DFT results

orthorhombic CoNiSi2(110) surface [Pmm2], 4.3 Å film by DFT (PBE) => work function 4.77 eV
ReMoW2S8, Va_W (q = 0) defect in a sheet, 36-atom cell by DFT (PBEsol) => work function 5.28 eV
CdI2-type iron(II) bromide [P-3m1], two-dimensional structure, 1 layer by r²SCAN+rVV10 => cleavage energy 0.22 J/m²
trigonal HfSnSe4 [P-3m1], Va_Hf (q = 0) defect, 24-atom cell, from the pure elements by DFT (PBE) (remark: doubtful: it includes the strain energy of another functional's geometry) => defect formation energy 6.70 eV